We ran r2SCAN+U on Na2ZnMn2O6 (space group #12) and found that its conduction-band density-of-states effective mass is 2.5 mₑ, its effective conduction band density of states (300 K) is 9.7e+19 per cm³, its energy difference from the first conduction band to the next with the same spin is 0.22 eV, its spin splitting between the conduction band edges is 0.93 eV, its m_h* is 4.9 mₑ and its hole DOS mass m_dh is 5.4 mₑ.
When KCeAgS3 (space group #63) is calculated with r2SCAN+rVV10, the conduction-band density-of-states effective mass is 34 mₑ, the effective conduction band density of states (300 K) is 5e+21 per cm³, the gap to the next-higher conduction band is 0.00 eV, the m_h* is 2.3 mₑ, the hole DOS mass m_dh is 5.0 mₑ and the effective density of states in the valence band at 300 K is 2.8e+20 per cm³.